Cd₂MnO₃ (P6₃mc, no. 186) by SOGGA (remark: not the ground state) → density of states within about 0.4 eV of the Fermi energy 0.149 states/eV per atom, spin polarisation of the electronic states near the Fermi level 65.44 %, largest local spin magnetic moment μ_spin 4.214 μB
CaLaPd₆Au₄ (Immm, no. 71) by GGA-PBEsol → density of states within about 0.4 eV of the Fermi energy 0.502 states/eV per atom, Voigt–Reuss–Hill shear modulus 54.51 GPa, polycrystalline Young's modulus (Hill) 144.4 GPa, Voigt-Reuss-Hill Poisson ratio ν_VRH 0.324, polycrystalline longitudinal sound velocity 4.203 km/s, speed of sound (shear waves, polycrystal) 2.143 km/s
TiNbWAl (Cmm2, no. 35) by rSCAN → density of states within about 0.4 eV of the Fermi energy 0.537 states/eV per atom
W₂Mo₂Si₇Ge (I4mm, no. 107), 3 GPa by HISS+SOC → density of states within about 0.4 eV of the Fermi energy 0.056 states/eV per atom
Si₁₁C (P3m1, no. 156) by r²SCAN → density of states within about 0.4 eV of the Fermi energy 0.060 states/eV per atom
CuNi₂Si (I4/mcm, no. 140), fixed PtNi₂Si cell by r²SCAN-L → density of states within about 0.4 eV of the Fermi energy 0.578 states/eV per atom
Fe2Co4AlGaC2 (I4/mmm) by mBEEF → density of states within about 0.4 eV of the Fermi energy 0.521 states/eV per atom, spin polarisation of the electronic states near the Fermi level -25.75 %, largest local spin magnetic moment μ_spin 2.152 μB
Mg₆HfZr₂In₃ (C2/m, no. 12) by r²SCAN → density of states within about 0.4 eV of the Fermi energy 0.427 states/eV per atom, maximum phonon frequency at Γ (simulation cell) 291.6 cm-1, enthalpy of mixing ΔH_mix from the P4/mmm end members Mg₂HfIn and Mg₂ZrIn -0.114 meV/atom
SnPbGe₄ (Cm, no. 8) by GGA-PBEsol → density of states within about 0.4 eV of the Fermi energy 0.195 states/eV per atom, maximum phonon frequency at Γ (simulation cell) 268.2 cm-1, enthalpy of mixing ΔH_mix from the Imma end members SnGe₂ and PbGe₂ 10.37 meV/atom
SrPd₄Ag (F4̄3m, no. 216) by WC → density of states within about 0.4 eV of the Fermi energy 0.638 states/eV per atom
In3B4P6As (R3m) by LDA → density of states within about 0.4 eV of the Fermi energy 0.146 states/eV per atom
AlB2 (P6/mmm) by HSE → density of states within about 0.4 eV of the Fermi energy 0.110 states/eV per atom
SrIrZnCd (Cm, no. 8) by HSE → density of states within about 0.4 eV of the Fermi energy 0.421 states/eV per atom, enthalpy of mixing ΔH_mix from the R3m end members SrIrZn₂ and SrIrCd₂ 53.16 meV/atom
LuCo₂Ge₂ (Fmmm, no. 69) by LAK → density of states within about 0.4 eV of the Fermi energy 0.457 states/eV per atom
3R-niobium(IV) selenide (R3m, no. 160) by HSE06+D3(BJ) → density of states within about 0.4 eV of the Fermi energy 0.604 states/eV per atom
MgZrBi (P4/nmm, no. 129) by HSE → density of states within about 0.4 eV of the Fermi energy 0.324 states/eV per atom